Formula & Method & Distance between the newly bonded Si and F atoms in the first product [angstrom] & Si–F Mayer bond order in the first product (new bond) & Charge on Si in the first product from Hirshfeld population analysis [e] & Length of the newly formed H–C bond in the second product [angstrom] & Mayer bond order of the second product's new hydrogen–carbon bond \\
\hline
gas-phase reaction SiClF(CH3)2 + HF → SiClF2CH3 + CH4 & ωB97X-D3(BJ) & 1.59 & 1.15 & 0.51 & 1.10 & 1.00 \\